DFT results

Compound; Symmetry; System; Theory; Remark; Result
SrPd2SiSb; I4mm; -; HSE12; -; incompressibility 89 GPa
KNaZn2Sb2; P-3m1; -; HSE; -; calculated E_g 1.45 eV
La3YO; Pm-3m; -; GGA-PBEsol; -; "average DOS within approximately ±0.4 eV of the Fermi level 0.977 states/eV per atom; Hill-averaged shear modulus G_H 32.86 GPa; E_VRH 82.77 GPa; elastic stiffness c11 90.72 GPa; elastic stiffness c12 40.61 GPa; elastic stiffness c44 39.40 GPa"
Hf2ZnC; P6_3/mmc; -; PET-OMat-S (machine-learned potential); -; formation energy -0.61 eV atom⁻¹
ordered Ta3Se0.5S0.5; Pm-3; -; OFR2; -; V/N 16.6 Å^3/atom
CdZn3TeS3; Amm2; -; PET-MAD-S 1.6 (machine-learned potential); -; V/N 23.2 Å^3/atom
ScAuAg; P4/mmm; -; DFT-LDA; -; average DOS within approximately ±0.4 eV of the Fermi level 0.354 states/eV per atom
Hf3S2Se2Te2; P3m1; -0.75% equibiaxial strain in (0001); rev-vdW-DF2; -; calculated E_g 0.00 eV
ordered Sn0.5Si0.125Ge0.375; R3m; -; r²SCAN; -; lowest zone-centre optic mode frequency (negative when imaginary) 33.48 1/cm
NiZnSi; P42/mmc; -; SevenNet-0 (machine-learned potential); without LO-TO splitting; top zone-centre optical mode 312 1/cm
rock salt titanium(III) nitride; Fm-3m; -2% equibiaxial strain in (111); GGA-PBEsol; without LO-TO splitting; top zone-centre optical mode 566 1/cm
ordered Sc0.5Ga0.5N; R-3m; +1% [0001] uniaxial strain; r²SCAN; -; "directionally averaged lattice thermal conductivity κ_L at 300 K 10.59 W m⁻¹ K⁻¹; phonon thermal conductivity perpendicular to the c-axis at 300 K 11.36 W m⁻¹ K⁻¹; c-axis phonon thermal conductivity κ_ph at T = 300 K 9.041 W m⁻¹ K⁻¹; isotropic average of the lattice thermal conductivity tensor at 300 K in the absence of isotopic disorder 10.64 W m⁻¹ K⁻¹"